Computed values

isolated Mo adatom on O-covered W(110) (0.5 ML O in threefold hollows, 2×1 structure) | r2SCAN+rVV10 (remark: this method missed its lab check on metal adatoms; the adatom is metastable, as it's lower once it enters or rearranges the surface) | adatom adsorption energy E_ads (gas-phase atom as zero, negative if bound): -3.631 eV
single adatom of Cu on the Ta(110) substrate capped with one pseudomorphic W layer | DFT (PBEsol) (remark: the same calculation in r2SCAN+rVV10 missed its lab check on metal adatoms; the added element's arrangement is assumed) | adatom adsorption energy E_ads (gas-phase atom as zero, negative if bound): -3.820 eV
single Rh adatom on Rh(111) with 25% of the surface-layer atoms replaced by Al | RPBE (remark: the same calculation in r2SCAN+rVV10 missed its lab check on metal adatoms; the added element's arrangement is assumed) | adatom adsorption energy E_ads (gas-phase atom as zero, negative if bound): -3.958 eV
single Cu adatom on the Co(0001) surface alloy with 25 at.% Sn in the outermost layer | RPBE (remark: the same calculation in r2SCAN+rVV10 missed its lab check on metal adatoms; the added element's arrangement is assumed) | adatom adsorption energy E_ads (gas-phase atom as zero, negative if bound): -2.380 eV